Calculated properties

## Bi2MgZr (P4/mmm, No. 123)
r2SCAN+rVV10 results
mean interband ε2 from 800 to 2500 nm: 37

## La2P4Pd3Zn (P-4m2, No. 115)
r²SCAN results
mean interband ε2 from 800 to 2500 nm: 28

## B2Ir3Yb (P6/mmm, No. 191)
r²SCAN results
mean interband ε2 from 800 to 2500 nm: 22

## Cu4Pd3Ti2 (C2/m, No. 12)
r²SCAN results
mean interband ε2 from 800 to 2500 nm: 30

## ordered Ca2Mg0.5Zn0.5Ga (R-3m, No. 166)
r²SCAN results
mean interband ε2 from 800 to 2500 nm: 32

## Co2HfSc2 (C2/c, No. 15)
r²SCAN results
mean interband ε2 from 800 to 2500 nm: 41

## TaRhPd (Cmcm)
r²SCAN results
mean interband ε2 from 800 to 2500 nm: 25

## Ca2Ir2Sb (C2/c)
r²SCAN results
mean interband ε2 from 800 to 2500 nm: 21

## Rh4Sn6Y (I-42m, No. 121)
r²SCAN results
mean interband ε2 from 800 to 2500 nm: 19

## Al3Ni2PtZr3 (P-62m, No. 189)
r²SCAN results
mean interband ε2 from 800 to 2500 nm: 35

## ScCoAl3 (Pnma)
r²SCAN results
mean interband ε2 from 800 to 2500 nm: 39

## Ca3Zn2Sn3 (Cmcm)
r²SCAN results
mean interband ε2 from 800 to 2500 nm: 20